Simulation summary

Task: estimate the DFT (r2SCAN) result for Nb dopant on the Si sublattice at the C-core Lomer dislocation (pure edge) in cubic SiC in F-43m (Burgers vector 1/2⟨110⟩, line along ⟨110⟩, glide plane (001), core structure: 5/7 ring, one defect per 12.3 Å of line) (remark: this method missed its lab check in Si; the crystal between the cell's cores is strongly sheared).
Answer: binding energy to the dislocation (positive = attractive) at a Fermi level 0.34 eV above the VBM 1.35 eV and binding energy to the dislocation (positive = attractive) at a Fermi level 1.66 eV above the VBM 1.87 eV

Task: estimate the HSE06 on r²SCAN geometries result for Ge_Ga at the Ga core of the 90° Shockley partial dislocation in cubic GaAs in F-43m (Burgers vector 1/6⟨112⟩, line along ⟨110⟩, glide plane (111), core structure: glide set, with the double-period reconstruction, one defect per 16.0 Å of line) (remark: the same calculation in r2SCAN missed its lab check in Si; includes the potential of a charged line, which depends on the cell).
Answer: dislocation binding energy of the defect with charge +1, positive if attractive 0.85 eV

Q: What does DFT (r2SCAN) give for Ir on Si's site at the perfect 60° dislocation in Si in Fd-3m (Burgers vector 1/2⟨110⟩, line along ⟨110⟩, glide plane (111), core structure: glide set, with a 5/7 ring and its core atoms paired along the line, one defect per 15.4 Å of line) (remark: this method missed its lab check)?
A: The binding energy to the dislocation (positive = attractive) at a Fermi level 0.21 eV above the VBM is 0.71 eV and the binding energy to the dislocation (positive = attractive) at a Fermi level 0.34 eV above the VBM is 0.88 eV.